DFT results

scalar-relativistic LDA run on an isolated pair of neutral Ag and Sb atoms, lowest electronic state found, head-on collision, by centre-of-mass energy (remark: not checked against measurements) finished: minimum internuclear distance at a collision energy of 1000 eV = 0.718 angstrom, minimum internuclear distance at a collision energy of 3000 eV = 0.520 angstrom
scalar-relativistic MP2 run on single gas-phase pair of neutral Co and Ir atoms, lowest state identified, atoms colliding head-on, vs. initial relative kinetic energy (remark: not checked against measurements; lacks spin-orbit coupling, which matters here; less sure, as one determinant describes the pair poorly; far from CCSD(T), as second order isn't enough) finished: minimum internuclear distance at a collision energy of 1 eV = 1.642 angstrom, minimum internuclear distance at a collision energy of 3 eV = 1.583 angstrom, minimum internuclear distance at a collision energy of 10 eV = 1.447 angstrom
scalar-relativistic PBE0 run on single gas-phase pair of neutral F and Lu atoms, lowest state identified, atoms colliding head-on, vs. initial relative kinetic energy (remark: not checked against measurements) finished: minimum internuclear distance at a collision energy of 1 eV = 1.397 angstrom, minimum internuclear distance at a collision energy of 3 eV = 1.359 angstrom, minimum internuclear distance at a collision energy of 10 eV = 1.262 angstrom, minimum internuclear distance at a collision energy of 30 eV = 1.104 angstrom, minimum internuclear distance at a collision energy of 100 eV = 0.883 angstrom, minimum internuclear distance at a collision energy of 300 eV = 0.687 angstrom
scalar-relativistic MP2 run on single gas-phase pair of neutral Zn and Ru atoms, lowest state identified, atoms colliding head-on, vs. initial relative kinetic energy (remark: not checked against measurements) finished: minimum internuclear distance at a collision energy of 1 eV = 1.903 angstrom, minimum internuclear distance at a collision energy of 3 eV = 1.773 angstrom, minimum internuclear distance at a collision energy of 10 eV = 1.563 angstrom, minimum internuclear distance at a collision energy of 30 eV = 1.325 angstrom, minimum internuclear distance at a collision energy of 100 eV = 1.061 angstrom, minimum internuclear distance at a collision energy of 300 eV = 0.829 angstrom
scalar-relativistic ωB97M-V run on an isolated pair of neutral Mn and W atoms, lowest electronic state found, head-on collision, by centre-of-mass energy (remark: not checked against measurements; lacks spin-orbit coupling, which matters here) finished: minimum internuclear distance at a collision energy of 1 eV = 1.786 angstrom, minimum internuclear distance at a collision energy of 3 eV = 1.634 angstrom, minimum internuclear distance at a collision energy of 10 eV = 1.436 angstrom, minimum internuclear distance at a collision energy of 30 eV = 1.253 angstrom, minimum internuclear distance at a collision energy of 100 eV = 1.038 angstrom
scalar-relativistic PBE0 run on an isolated pair of neutral Na and In atoms, lowest electronic state found, head-on collision, by centre-of-mass energy (remark: not checked against measurements) finished: minimum internuclear distance at a collision energy of 1000 eV = 0.508 angstrom, minimum internuclear distance at a collision energy of 3000 eV = 0.3381 angstrom
scalar-relativistic LDA run on single gas-phase pair of neutral N and Mn atoms, lowest state identified, atoms colliding head-on, vs. initial relative kinetic energy (remark: not checked against measurements) finished: minimum internuclear distance at a collision energy of 1 eV = 1.162 angstrom, minimum internuclear distance at a collision energy of 3 eV = 1.123 angstrom, minimum internuclear distance at a collision energy of 10 eV = 1.027 angstrom, minimum internuclear distance at a collision energy of 30 eV = 0.885 angstrom, minimum internuclear distance at a collision energy of 100 eV = 0.702 angstrom, minimum internuclear distance at a collision energy of 300 eV = 0.536 angstrom
scalar-relativistic CCSD(T) run on single gas-phase pair of neutral Y and Nb atoms, lowest state identified, atoms colliding head-on, vs. initial relative kinetic energy (remark: not checked against measurements) finished: minimum internuclear distance at a collision energy of 30 eV = 1.411 angstrom, minimum internuclear distance at a collision energy of 100 eV = 1.152 angstrom, minimum internuclear distance at a collision energy of 300 eV = 0.909 angstrom, minimum internuclear distance at a collision energy of 1000 eV = 0.652 angstrom, minimum internuclear distance at a collision energy of 3000 eV = 0.4663 angstrom
scalar-relativistic PBE0 run on single gas-phase pair of neutral Co and Ta atoms, lowest state identified, atoms colliding head-on, vs. initial relative kinetic energy (remark: not checked against measurements) finished: minimum internuclear distance at a collision energy of 300 eV = 0.841 angstrom, minimum internuclear distance at a collision energy of 1000 eV = 0.639 angstrom, minimum internuclear distance at a collision energy of 3000 eV = 0.4647 angstrom
scalar-relativistic LDA run on an isolated pair of neutral Cr and In atoms, lowest electronic state found, head-on collision, by centre-of-mass energy (remark: not checked against measurements) finished: minimum internuclear distance at a collision energy of 1 eV = 2.006 angstrom, minimum internuclear distance at a collision energy of 3 eV = 1.869 angstrom, minimum internuclear distance at a collision energy of 10 eV = 1.636 angstrom, minimum internuclear distance at a collision energy of 30 eV = 1.384 angstrom, minimum internuclear distance at a collision energy of 100 eV = 1.095 angstrom, minimum internuclear distance at a collision energy of 300 eV = 0.834 angstrom
scalar-relativistic r2SCAN run on single gas-phase pair of neutral C and Os atoms, lowest state identified, atoms colliding head-on, vs. initial relative kinetic energy (remark: not checked against measurements) finished: minimum internuclear distance at a collision energy of 300 eV = 0.643 angstrom, minimum internuclear distance at a collision energy of 1000 eV = 0.4424 angstrom, minimum internuclear distance at a collision energy of 3000 eV = 0.2948 angstrom
scalar-relativistic MP2 run on single gas-phase pair of neutral Ti and Mo atoms, lowest state identified, atoms colliding head-on, vs. initial relative kinetic energy (remark: not checked against measurements; far from CCSD(T), as second order isn't enough) finished: minimum internuclear distance at a collision energy of 1 eV = 1.456 angstrom, minimum internuclear distance at a collision energy of 3 eV = 1.424 angstrom, minimum internuclear distance at a collision energy of 10 eV = 1.341 angstrom, minimum internuclear distance at a collision energy of 30 eV = 1.205 angstrom
scalar-relativistic CCSD(T) run on single gas-phase pair of neutral Pd and La atoms, lowest state identified, atoms colliding head-on, vs. initial relative kinetic energy (remark: not checked against measurements) finished: minimum internuclear distance at a collision energy of 1 eV = 1.836 angstrom, minimum internuclear distance at a collision energy of 3 eV = 1.770 angstrom, minimum internuclear distance at a collision energy of 10 eV = 1.632 angstrom, minimum internuclear distance at a collision energy of 30 eV = 1.443 angstrom, minimum internuclear distance at a collision energy of 100 eV = 1.200 angstrom, minimum internuclear distance at a collision energy of 300 eV = 0.975 angstrom
scalar-relativistic PBE0 run on single gas-phase pair of neutral Be and La atoms, lowest state identified, atoms colliding head-on, vs. initial relative kinetic energy (remark: not checked against measurements) finished: minimum internuclear distance at a collision energy of 1 eV = 1.914 angstrom, minimum internuclear distance at a collision energy of 3 eV = 1.715 angstrom, minimum internuclear distance at a collision energy of 10 eV = 1.401 angstrom, minimum internuclear distance at a collision energy of 30 eV = 1.139 angstrom, minimum internuclear distance at a collision energy of 100 eV = 0.837 angstrom, minimum internuclear distance at a collision energy of 300 eV = 0.598 angstrom
scalar-relativistic MP2 run on single gas-phase pair of neutral P and In atoms, lowest state identified, atoms colliding head-on, vs. initial relative kinetic energy (remark: not checked against measurements) finished: minimum internuclear distance at a collision energy of 1 eV = 1.852 angstrom, minimum internuclear distance at a collision energy of 3 eV = 1.737 angstrom, minimum internuclear distance at a collision energy of 10 eV = 1.541 angstrom, minimum internuclear distance at a collision energy of 30 eV = 1.301 angstrom, minimum internuclear distance at a collision energy of 100 eV = 1.022 angstrom, minimum internuclear distance at a collision energy of 300 eV = 0.795 angstrom
scalar-relativistic MP2 run on an isolated pair of neutral He and Zn atoms, lowest electronic state found, head-on collision, by centre-of-mass energy (remark: not checked against measurements) finished: minimum internuclear distance at a collision energy of 1 eV = 1.844 angstrom, minimum internuclear distance at a collision energy of 3 eV = 1.415 angstrom, minimum internuclear distance at a collision energy of 10 eV = 1.054 angstrom, minimum internuclear distance at a collision energy of 30 eV = 0.803 angstrom, minimum internuclear distance at a collision energy of 100 eV = 0.556 angstrom, minimum internuclear distance at a collision energy of 300 eV = 0.370 angstrom
scalar-relativistic PBE0 run on single gas-phase pair of neutral Ga and Cs atoms, lowest state identified, atoms colliding head-on, vs. initial relative kinetic energy (remark: not checked against measurements) finished: minimum internuclear distance at a collision energy of 1000 eV = 0.658 angstrom, minimum internuclear distance at a collision energy of 3000 eV = 0.4663 angstrom
scalar-relativistic MP2 run on single gas-phase pair of neutral Na and Rh atoms, lowest state identified, atoms colliding head-on, vs. initial relative kinetic energy (remark: not checked against measurements) finished: minimum internuclear distance at a collision energy of 1000 eV = 0.4947 angstrom, minimum internuclear distance at a collision energy of 3000 eV = 0.3265 angstrom
scalar-relativistic PBE0 run on an isolated pair of neutral H and In atoms, lowest electronic state found, head-on collision, by centre-of-mass energy (remark: not checked against measurements) finished: minimum internuclear distance at a collision energy of 1000 eV = 0.1993 angstrom, minimum internuclear distance at a collision energy of 3000 eV = 0.1067 angstrom
scalar-relativistic PBE0 run on single gas-phase pair of neutral I and Ir atoms, lowest state identified, atoms colliding head-on, vs. initial relative kinetic energy (remark: not checked against measurements) finished: minimum internuclear distance at a collision energy of 300 eV = 1.018 angstrom, minimum internuclear distance at a collision energy of 1000 eV = 0.764 angstrom, minimum internuclear distance at a collision energy of 3000 eV = 0.563 angstrom
scalar-relativistic ωB97M-V run on single gas-phase pair of neutral Rb and Xe atoms, lowest state identified, atoms colliding head-on, vs. initial relative kinetic energy (remark: not checked against measurements) finished: minimum internuclear distance at a collision energy of 1000 eV = 0.702 angstrom, minimum internuclear distance at a collision energy of 3000 eV = 0.4921 angstrom
scalar-relativistic r2SCAN run on an isolated pair of neutral Mo and Bi atoms, lowest electronic state found, head-on collision, by centre-of-mass energy (remark: not checked against measurements; lacks spin-orbit coupling, which matters here) finished: minimum internuclear distance at a collision energy of 1 eV = 2.113 angstrom, minimum internuclear distance at a collision energy of 3 eV = 2.012 angstrom, minimum internuclear distance at a collision energy of 10 eV = 1.822 angstrom, minimum internuclear distance at a collision energy of 30 eV = 1.585 angstrom, minimum internuclear distance at a collision energy of 100 eV = 1.276 angstrom
scalar-relativistic CCSD(T) run on single gas-phase pair of neutral I and Os atoms, lowest state identified, atoms colliding head-on, vs. initial relative kinetic energy (remark: not checked against measurements; lacks spin-orbit coupling, which matters here) finished: minimum internuclear distance at a collision energy of 1 eV = 2.010 angstrom, minimum internuclear distance at a collision energy of 3 eV = 1.925 angstrom, minimum internuclear distance at a collision energy of 10 eV = 1.761 angstrom, minimum internuclear distance at a collision energy of 30 eV = 1.548 angstrom, minimum internuclear distance at a collision energy of 100 eV = 1.276 angstrom
scalar-relativistic MP2 run on single gas-phase pair of neutral H and Cu atoms, lowest state identified, atoms colliding head-on, vs. initial relative kinetic energy (remark: not checked against measurements) finished: minimum internuclear distance at a collision energy of 1 eV = 0.979 angstrom, minimum internuclear distance at a collision energy of 3 eV = 0.912 angstrom, minimum internuclear distance at a collision energy of 10 eV = 0.774 angstrom, minimum internuclear distance at a collision energy of 30 eV = 0.603 angstrom, minimum internuclear distance at a collision energy of 100 eV = 0.4193 angstrom, minimum internuclear distance at a collision energy of 300 eV = 0.2816 angstrom
scalar-relativistic CCSD(T) run on single gas-phase pair of neutral Be and Re atoms, lowest state identified, atoms colliding head-on, vs. initial relative kinetic energy (remark: not checked against measurements; lacks spin-orbit coupling, which matters here) finished: minimum internuclear distance at a collision energy of 1 eV = 1.765 angstrom, minimum internuclear distance at a collision energy of 3 eV = 1.555 angstrom, minimum internuclear distance at a collision energy of 10 eV = 1.297 angstrom, minimum internuclear distance at a collision energy of 30 eV = 1.047 angstrom, minimum internuclear distance at a collision energy of 100 eV = 0.793 angstrom
scalar-relativistic MP2 run on single gas-phase pair of neutral Mn and I atoms, lowest state identified, atoms colliding head-on, vs. initial relative kinetic energy (remark: not checked against measurements) finished: minimum internuclear distance at a collision energy of 30 eV = 1.419 angstrom, minimum internuclear distance at a collision energy of 100 eV = 1.126 angstrom, minimum internuclear distance at a collision energy of 300 eV = 0.871 angstrom, minimum internuclear distance at a collision energy of 1000 eV = 0.620 angstrom
scalar-relativistic MP2 run on single gas-phase pair of neutral Rh and Cs atoms, lowest state identified, atoms colliding head-on, vs. initial relative kinetic energy (remark: not checked against measurements; far from CCSD(T), as second order isn't enough) finished: minimum internuclear distance at a collision energy of 1 eV = 1.848 angstrom, minimum internuclear distance at a collision energy of 3 eV = 1.784 angstrom, minimum internuclear distance at a collision energy of 10 eV = 1.648 angstrom
scalar-relativistic PBE0 run on single gas-phase pair of neutral Sr and Ir atoms, lowest state identified, atoms colliding head-on, vs. initial relative kinetic energy (remark: not checked against measurements; lacks spin-orbit coupling, which matters here) finished: minimum internuclear distance at a collision energy of 1 eV = 1.829 angstrom, minimum internuclear distance at a collision energy of 3 eV = 1.744 angstrom, minimum internuclear distance at a collision energy of 10 eV = 1.598 angstrom, minimum internuclear distance at a collision energy of 30 eV = 1.412 angstrom, minimum internuclear distance at a collision energy of 100 eV = 1.172 angstrom
scalar-relativistic ωB97M-V run on an isolated pair of neutral Cs and Ir atoms, lowest electronic state found, head-on collision, by centre-of-mass energy (remark: not checked against measurements) finished: minimum internuclear distance at a collision energy of 300 eV = 1.025 angstrom, minimum internuclear distance at a collision energy of 1000 eV = 0.770 angstrom, minimum internuclear distance at a collision energy of 3000 eV = 0.567 angstrom
scalar-relativistic CCSD(T) run on single gas-phase pair of neutral Pd and Pb atoms, lowest state identified, atoms colliding head-on, vs. initial relative kinetic energy (remark: not checked against measurements) finished: minimum internuclear distance at a collision energy of 300 eV = 1.014 angstrom, minimum internuclear distance at a collision energy of 1000 eV = 0.759 angstrom
scalar-relativistic MP2 run on single gas-phase pair of neutral C and Ti atoms, lowest state identified, atoms colliding head-on, vs. initial relative kinetic energy (remark: not checked against measurements) finished: minimum internuclear distance at a collision energy of 1000 eV = 0.3261 angstrom, minimum internuclear distance at a collision energy of 3000 eV = 0.1984 angstrom
scalar-relativistic ωB97M-V run on an isolated pair of neutral Li and N atoms, lowest electronic state found, head-on collision, by centre-of-mass energy (remark: not checked against measurements) finished: minimum internuclear distance at a collision energy of 1000 eV = 0.1459 angstrom, minimum internuclear distance at a collision energy of 3000 eV = 0.0683 angstrom